{"compound": "bare β-Si3N4(0001)", "system": "surface Si atom (bonded to 3 N, and to Mo of the adsorbate; 0.1 Å below the adsorbate-free surface's top heavy atom) beside intact adsorbed Mo(CO)6, coverage 0.67 per nm²", "method": "PBEsol ΔSCF on r²SCAN+rVV10 geometries", "remark": "its lab check passed, but had no case like this; the surface is metastable, as it has a lower form; at best metastable, as a reacted form is lower", "Si 2p3/2 binding energy (referenced to the vacuum level of the adsorbate-free surface, calibrated to one measured line) [eV]": 107.09, "Si 2p3/2 BE shift from the substrate signal [eV]": 0.36}
{"compound": "OH/Si(111) (1 ML, atop)", "system": "surface Si atom (bonded to O and 2 Si, and to O of the adsorbate; 1.4 Å below the adsorbate-free surface's top heavy atom) beside reacted MoO2Cl2 (split into Cl2MoO (on O) and O (on Si)), θ = 0.87 nm⁻²", "method": "PBEsol ΔSCF on r²SCAN+rVV10 geometries", "remark": "its lab check passed, but had no case like this; an idealized termination; other products may be lower", "Si 2p3/2 binding energy (referenced to the vacuum level of the adsorbate-free surface, calibrated to one measured line) [eV]": 105.06, "Si 2p3/2 BE shift from the substrate signal [eV]": 1.31}
{"compound": "bare Pd(111)", "system": "Si atom (bonded to 2 N and 2 C) of intact adsorbed SiMe2(NMe2)2, coverage 0.95 per nm²", "method": "r²SCAN ΔSCF on r²SCAN+rVV10 geometries", "remark": "its lab check passed, but had no case like this", "Si 2p3/2 core-level binding energy relative to EF (calibrated against one experimental peak) [eV]": 101.50}
{"compound": "H:Si₀.₅Ge₀.₅(100)-(2×1) with both atoms of every dimer singly H-terminated", "system": "surface Si atom (bonded to H, Si and Ge, and to F of the adsorbate; level with the adsorbate-free surface's top heavy atom) beside reacted SF4 (split into F3S (on Ge) and F (on Si)), θ = 0.82 nm⁻²", "method": "r²SCAN ΔSCF on r²SCAN+rVV10 geometries", "remark": "its lab check passed, but had no case like this; one random arrangement of the alloy; other products may be lower", "Si 2p3/2 binding energy (referenced to the vacuum level of the adsorbate-free surface, calibrated to one measured line) [eV]": 105.23, "Si 2p3/2 BE shift from the substrate signal [eV]": 1.28, "Si 2p3/2 XPS shift due to initial-state effects, measured from the substrate's own peak [eV]": 0.54, "screening component of the substrate-referenced silicon 2p3/2 binding-energy shift [eV]": 0.74}